Simulation summary

When RuN3O3Cl [P63mc] is calculated with r²SCAN+D3(BJ), the cell volume per atom is 17.3 Å³/atom.